First-principles data

Crystal; Case; Theory; Shortest bond length from Ir to hydroxide [Å]; Longest bond length from Ir to hydroxide [Å]; Bond length from Ir to water [Å]
aqueous [Ir(OH)4(H2O)2]⁻; octahedral, singlet; B3LYP-D4/C-PCM with no outer waters; 2.022; 2.072; 2.146